Computed values

* CuScZr4 (P4/mmm): r2SCAN+SOC density of electronic states g(E) within roughly 0.2 eV on either side of the Fermi level 1.176 states/eV per atom
* Ag2CaGe2 (I4/mmm), in the unit cell of CaNi2Ge2: PBEsol ρλ along the c-axis 10.86 10⁻¹⁶ Ω m²
* Cl6GaMgTl (P312): vdW-DF2 enthalpy of formation -1.6 eV per atom
* Al3BP4 (P63mc): SCAN (remark: doubtful: it includes the strain energy of another functional's geometry) enthalpy of formation -0.5 eV per atom
* O8Si3Sn (C2/m): r2SCAN lattice constant a 8.560 angstrom, b-axis length 5.666 angstrom, lattice constant c 4.347 angstrom, mass per unit volume 5.216 g/cm^3, mean nearest-neighbour distance 1.804 angstrom, conventional unit cell angle β 91.71 deg
* TiTa2V3N6 (P3m1): LDA enthalpy of formation -1.8 eV per atom
* WSnO4 (Pnna), +2.25% biaxial strain in the (100) plane, other dimensions held: HSE06 E_strained − E_unstrained 8.198 meV/atom, average in-plane stress (tensile positive) 4.037 GPa
* Au2GeS2Se2Zn (C2): r2SCAN (remark: doubtful) average ε_∞ 6.974, n_avg (long-wavelength limit, mean over directions) 2.641